{"formula": "garnet-type Li3Nd3Te2O12", "xc": "r²SCAN", "pressure dependence of the mean index of refraction d⟨n⟩/dP [10⁻³ per GPa]": 0.50, "maximum stress-optic constant C [per TPa]": 3.02, "highest AO figure of merit for longitudinal acoustic waves [10⁻¹⁵ s³/kg]": 0.18, "highest value of the Brillouin figure n⁷p²/(ρv) [10⁻⁹ m² s/kg]": 12.0}